Computed values

| Formula | Symmetry | System | Functional | Remark | Result |
|---|---|---|---|---|---|
| perovskite lanthanum yttrium oxide | - | Cl incorporated on the O sublattice, Wyckoff position 8d at (0.19, 0.57, 0.69) | hybrid DFT (HSE06) | further charges may be stable | emission width at 300 K (hole capture at charge 0) 0.68 eV |
| Y3SbO7 | Cmcm | (110) surface, ending in half a plane of O over 3 O, from the bulk band edges | DFT (r2SCAN) | - | electron affinity 3.23 eV |
| CuPt2S4 | P2/m, monoclinic | S vacancy defect, lattice site 2n, (x, y, z) = (0.24, 0.5, 0.78), synthesis conditions where the defect forms most readily | r2SCAN with HSE06 band edges | - | formation energy with Fermi level in mid gap 1.35 eV |
| Al5C3N | P6_3/mmc, hexagonal | interstitial C | r2SCAN with HSE06 band edges | - | emission width at 300 K (electron capture at charge +1) 0.56 eV |
| TiWCu(001) surface | P4/nmm, tetragonal | top layer Cu, then Cu and, on the other side, top layer Ti, then W | DFT (r2SCAN) | - | mean surface energy 2.14 J/m²; mean tensile surface stress averaged over directions 1.7 N/m |
| TiCl2F | Immm, orthorhombic | - | r2SCAN+U+rVV10 | - | calculated layer band gap 1.74 eV; calculated layer least direct gap 1.96 eV |
| Y2Mo4O15 | P2_1/c, monoclinic | interstitial O | hybrid DFT (HSE06) | - | transition level above valence band (+2/0) 1.57 eV; transition level below conduction band (+2/0) 3.23 eV; transition level above valence band (0/-1) 3.09 eV; transition level below conduction band (0/-1) 1.70 eV; transition level above valence band (-1/-2) 3.29 eV; transition level below conduction band (-1/-2) 1.51 eV |
| ScCoSi2(001) surface | Cmcm, orthorhombic | top layer Si, then ScCo | DFT (r2SCAN) | - | outer atoms move out from slab middle (Si) -0.14 Å |
| InS | Pnnm | As on S's site, in the growth that favours it most | r2SCAN with HSE06 band edges | - | formation energy with Fermi level at valence band top (charge -1) 2.25 eV |
| MnP-type nickel monosilicide | Pnma, orthorhombic | dilute limit of Al doping | DFT (r2SCAN) | it replaces Si; with a chemical potential of -0.31 eV for the replaced atom | heat of solution from its element -0.48 eV |
| Mg2InSbO6(11-20) surface | R3, rhombohedral | top layer O, then O, O and Mg2InSb, from the bulk band edges | hybrid DFT (HSE06) | - | ionization energy 8.80 eV |
| Sr2GaSiP | P21/m | Mg on Ga's site | hybrid DFT (HSE06) | - | transition level above valence band (0/-1) 0.00 eV; transition level below conduction band (0/-1) 0.44 eV |
| α-tin monosulfide | - | S vacancy defect | r2SCAN+rVV10 with HSE06 band edges | further charges may be stable | transition level above valence band (+2/0) 0.47 eV; transition level below conduction band (+2/0) 0.71 eV; transition level above valence band (0/-2) 1.12 eV; transition level below conduction band (0/-2) 0.06 eV |
| SrMgCoF6(10-11) surface | P-31c, trigonal | top layer F, then F and Mg, from the bulk band edges | r2SCAN+U | - | electron affinity 2.39 eV |
| Sr2MgMoO6 | I4/m | Mo vacancy | hybrid DFT (HSE06) | further charges may be stable | transition level above valence band (-2/-6) 2.72 eV; transition level below conduction band (-2/-6) 0.83 eV |
| In4AsP3 | Amm2, orthorhombic | - | r2SCAN+rVV10 | - | volume 26.1 Å³/atom |
| YO | P-3m1 | - | r2SCAN+rVV10 | - | calculated least direct gap 1.01 eV |
| MgZn3S4 | P-43m, cubic | Al incorporated on the Zn sublattice | hybrid DFT (HSE06) | - | transition level above valence band (+1/0) 3.52 eV; transition level below conduction band (+1/0) 0.05 eV |
| MgS | F-43m | O on S's site | r2SCAN with HSE06 band edges | - | emission width at 300 K (electron capture at charge +1) 0.47 eV |
| YNi2Si(010) surface | Pnma, orthorhombic | top layer Ni, then YSi | DFT (r2SCAN) | - | outer atoms move out from slab middle (Ni) -0.21 Å |
| In0.889Ga0.111As | F-43m | random alloy | r2SCAN+rVV10 | - | volume 27.4 Å³/atom |
| orthorhombic strontium zirconate | Pnma, orthorhombic | Cr incorporated on the Zr sublattice | r2SCAN with HSE06 band edges | - | unpaired electrons (charge +2) 0.00; unpaired electrons (charge +1) 1; unpaired electrons (charge 0) 2; unpaired electrons (charge -1) 3 |
| orthorhombic MgGeN2 | Pna21 | Al on Mg's site, in the growth that favours it most | r2SCAN with HSE06 band edges | - | formation energy with Fermi level at valence band top (charge +1) -1.59 eV; formation energy with Fermi level at valence band top (charge 0) 2.50 eV |
| ErPt2Si2(101) surface | I4/mmm, tetragonal | top layer a half layer of Er, then Pt | DFT (r2SCAN) | - | outer atoms move out from slab middle (Er) -0.37 Å |